First-principles data

We ran DFT-LDA on tetragonal Ta₄NiSi (P4/nbm) and found that its net spin moment is 0.0 μB/atom. We ran r2SCAN meta-GGA on orthorhombic ThPtSn (Pnma) and found that its net spin moment is 0.0 μB/atom. When tetragonal ThCuSnSb (P4/nmm) is calculated with r2SCAN meta-GGA, the net spin moment is 0.0 μB/atom. We ran DFT (PBEsol) on trigonal Tb₂CdTl₃ (P3m1) (remark: 4f moments left out) and found that its net spin moment is 0.0 μB/atom. We ran r2SCAN meta-GGA on orthorhombic Ba₂GaBi (Amm2) and found that its net spin moment is 0.0 μB/atom. We ran r2SCAN+rVV10 on tetragonal ZnSiSb₂ (I-42d) and found that its net spin moment is 0.0 μB/atom. We ran r2SCAN meta-GGA on tetragonal Ir₅Zn₂GeB₂ (P4/mbm) and found that its net spin moment is 0.0 μB/atom. We ran DFT (PBE) on tetragonal KAg₂As₄ (I4/mmm) and found that its net spin moment is 0.0 μB/atom.